With r²SCAN, for the best-conducting or the mean polarisation, we obtain for SnPdNa (space group Pnma, #62) a lowest plasmon energy (best-conducting or mean polarization) of 10.86 eV.
With r²SCAN, for the best-conducting or the mean polarisation, we obtain for CaNi2As2 (space group I4/mmm) a lowest plasmon energy (best-conducting or mean polarization) of 2.81 eV.
With PBEsol, for the best-conducting or the mean polarisation, we obtain for LiPt2B2 (space group I4/mmm) (wavelength: 633, thickness: 10) a lowest plasmon energy (best-conducting or mean polarization) of 22.29 eV.
Calculations on GaZnLi2 (space group F-43m, #216) with r²SCAN+rVV10, for the best-conducting or the mean polarisation yield a lowest plasmon energy (best-conducting or mean polarization) of 2.32 eV.
Calculations on PtLi4H4 (space group I4/m, #87) with r²SCAN+rVV10, for the best-conducting or the mean polarisation yield a lowest plasmon energy (best-conducting or mean polarization) of 2.33 eV.
With r²SCAN, for the best-conducting or the mean polarisation, we obtain for Ga6Rh4Sr (space group P-6m2, #187) a lowest plasmon energy (best-conducting or mean polarization) of 14.50 eV.
With PBEsol, for the best-conducting or the mean polarisation, we obtain for HgSr2Ba2 (space group I4/mmm, #139) (wavelength: 555, thickness: 10) a lowest plasmon energy (best-conducting or mean polarization) of 4.38 eV.
Calculations on PdMg4Ca (space group Cmcm, #63) with r²SCAN, for the best-conducting or the mean polarisation yield a lowest plasmon energy (best-conducting or mean polarization) of 10.49 eV.
Calculations on KNi2Se2 (space group I4/mmm) with r²SCAN+rVV10, for the best-conducting or the mean polarisation yield a lowest plasmon energy (best-conducting or mean polarization) of 2.90 eV.
Calculations on PtTe (space group P63/mmc) with r²SCAN+rVV10, for the best-conducting or the mean polarisation yield a lowest plasmon energy (best-conducting or mean polarization) of 12.90 eV.
Calculations on 1T-TaSe2 (space group P-3m1) with r²SCAN, for the best-conducting or the mean polarisation yield a lowest plasmon energy (best-conducting or mean polarization) of 20.63 eV.
Calculations on Sr3Pd3GeP2 (space group P-6m2) with r²SCAN+rVV10, for the best-conducting or the mean polarisation yield a lowest plasmon energy (best-conducting or mean polarization) of 13.04 eV.